Calculated properties

Compound & Space group & Method & Magnetic moment [μB per atom] \\
\hline
Ti4C3N & R-3m & DFT (r2SCAN) & 0.00 \\
Ta$_6$C$_2$N & Pbcn, no. 60 & DFT (r2SCAN) & 0.00 \\
MgInIO$_6$ & P321, no. 150 & r2SCAN+rVV10 & 0.00 \\
CHA-type SiO$_2$ & - & DFT (r2SCAN) & 0.00 \\